Computed values

Formula, Space group, Theory, Remark, Highest-frequency Γ mode without LO–TO splitting [cm-1]
orthorhombic BaSrBeAs₂, #36, PET-OMAD-S (machine-learned potential), without LO-TO splitting, 508